amorphous InGaZnO<sub>4</sub> with a low mass density of 4.75 g cm⁻³, O atom (bonded to 2 In, 1 Ga and 1 Zn; 3.12 Å from the defect) at interstitial H (charge +1; as a hydroxyl; nearest metals Zn at 2.5 Å, In at 2.6 Å, Ga at 2.6 Å, Zn at 2.6 Å and Zn at 2.8 Å) / DFT-r2SCAN (remark: not checked against measurements; a learned potential made the glass; includes a lasting rearrangement of the glass; without the cell's charged background, about 0.2 eV higher per unit of positive charge; with the core hole its sign may differ) / initial-state contribution to the O 1s binding energy shift from the average over O atoms in the defect-free film 0.76 eV / O 1s binding energy shift without final-state effects, relative to the same atom in the absence of the defect -0.18 eV